| Formula | Case | Method | Remark | ΔH_298K for the reaction [eV] |
|---|---|---|---|---|
| reaction MoBr4(g) + 1/2 Si2H6(g) → Mo(s) + SiBr4(g) + 3/2 H2(g) | - | CCSD(T) with measured sublimation enthalpies | - | -3.20 |
| reaction Ru(dmbd)(CO)3(g) + 3 O2(g) → Ru(s) + 9 CO(g) + 5 H2(g) | dmbd: 2,3-dimethylbutadiene | ωB97M-V with measured sublimation enthalpies | this method missed its lab check | -5.54 |